{"compound": "Hf", "space_group": "P63/mmc", "system": "Si migration by the interstitial mechanism", "method": "r2SCAN", "magnetic moment of Si in the lowest-energy state [Bohr magnetons]": 0, "relaxation volume in the lowest-energy state [Å^3]": 23.2, "shortest Si-Hf distance in the lowest-energy state [angstrom]": 2.49}